LaYAgAl (No. 99) | PET-MAD-S 1.6 (machine-learned potential) | E_f -0.38 eV/atom